| Compound | Space group | System | Functional | Remark | Voronoi atomic spin population ρ [electrons] |
|---|---|---|---|---|---|
| hafnia (HfO2) | Pca21 | complex formed by scandium on the hafnium site and silicon on the hafnium site, charge 0, spin 1/2, about C1 symmetry, nucleus: Sc with 7 O at 2.03 to 2.57 Å, part of the defect, 2.57 Å from the atom with the most spin | PBEsol on HSE06 geometries | a lower, rearranged state exists; the electron may be partly the host's own | -0.002 |
| HZO (HfZrO4) | Pc | complex formed by tungsten on the hafnium site and a native oxygen interstitial, polar orthorhombic phase, Hf and Zr in alternate (001) planes, charge -2, spin 1, about C1 symmetry, nucleus: Hf with 7 O at 2.05 to 2.24 Å, 3.5 Å from the atom with the most spin | DD-PBE0 on HSE06 geometries | - | 0.005 |
| 4H-SiC | P63mc | F on C's site next to vanadium (V, which isn't a vacancy) on Si's site, 4H polytype, charge +3, spin 1/2, on the quasi-cubic site of C and the quasi-cubic site of Si, about C1 symmetry, nucleus: F with 1 Si at 1.82 Å, part of the defect, 2.82 Å from the atom with the most spin | PBEsol on HSE06 geometries | - | 0.009 |
| diamond cubic silicon | - | complex formed by substitutional aluminum and substitutional gold, charge 0, spin 1, about C3v symmetry, nucleus: Si with 4 Si at 2.36 to 2.37 Å, 5.78 Å from the atom with the most spin, mean of 3 alike | PBEsol on HSE06 geometries | the ground state is unsure | 0.019 |
| α-aluminum oxide | - | complex formed by carbon on the aluminum site and calcium on the aluminum site, charge +1, spin 1/2, about C1 symmetry, nucleus: C with 3 O at 1.28 to 1.30 Å, part of the defect, 2.71 Å from the atom with the most spin | r²SCAN on HSE06 geometries | a lower, rearranged state exists | 0.000 |